Task: estimate the r²SCAN result for Ti5Re4Al (P4/mmm).
Answer: density 11.03 g/cm³, energy above competing phases 28 meV/atom, cohesive energy 6.20 eV/atom and states at Fermi level 0.62 per eV per atom

Task: estimate the r2SCAN+rVV10 result for SO2F2 (sulfuryl fluoride) (P4_12_12, tetragonal).
Answer: net magnetic moment 0.00 μB/atom

Q: What does G0W0@r2SCAN give for Y3Te2S2 (C2/m, monoclinic)?
A: The lifetime of electrons at 2 eV by G0W0 is 3.6 fs, the inelastic mean free path of electrons at 2 eV by G0W0 is 1.2 nm, the inelastic mean free path of electrons at 5 eV by G0W0 is 0.7 nm, the lifetime of holes at 2 eV by G0W0 is 15.0 fs and the inelastic mean free path of holes at 2 eV by G0W0 is 4.0 nm.

Task: estimate the r2SCAN+rVV10 result for CaGeTe2 (Pm, monoclinic).
Answer: density 5.00 g/cm³, energy above competing phases 46 meV/atom and cohesive energy 3.76 eV/atom